DFT results

Calculations on Cu2NiSiO4 in P2/m (+0.8% uniaxial strain along [001]) with HSE06 yield a lowest optical phonon at the zone centre (negative if imaginary) of 108.4 cm⁻¹.

With r2SCAN, we obtain for ZnSiO3 in #2 an electron effective mass of 0.44 m_e.

Calculations on ordered CsIn0.5Ga0.5H2 in #38 with HISS yield a theoretical band gap of 1.62 eV.

Calculations on Se4O9 in #148 ((0001)-plane biaxial strain: -2%) with vdW-DF3-opt1 yield an energy relative to the unstrained cell of 6.311 meV/atom and a mean in-plane stress, positive in tension of -4.096 GPa.